Computed values

ZnSn3Te4 (space group Pm-3m); PBEsol; E_form: -0.22 eV per atom
Ta3Nb2WC6 (space group P-62m); PET-OMat-S (machine-learned potential); E_form: -0.20 eV per atom
TiVN2 (space group P4/mmm); PBEsol; E_form: -1.57 eV per atom
Ga2Al3As5 (space group Imm2); PBEsol; E_form: -0.38 eV per atom
Sc4Au4SnGe3 (space group P-43m); AM05 (remark: doubtful: it includes the strain energy of another functional's geometry); E_form: -0.72 eV per atom
TiV3Co4Si4 (space group Pm); SevenNet-l3i5 (machine-learned potential); E_form: -0.68 eV per atom
La3YSe4 (space group Pm-3m); vdW-DF; E_form: -1.94 eV per atom
Sn2SiGeO8 (space group Immm); r2SCAN; E_form: -2.05 eV per atom